RPBE predicts that Al diffusion along the coincidence interface of Ir(111) with Si-terminated 3C-SiC(111) (matched at 4:3 surface cells, rotated by 30°, SiC strained by 1.9% and 1.9%) (remark: the same calculation in r2SCAN missed its lab check; an idealized interface) has a migration barrier of the pair of substitutional Al and a vacancy on Ir sites (along [-101]) of 2.56 eV and a migration barrier of the pair of substitutional Al and a vacancy on Ir sites (along [1-21]) of 2.56 eV.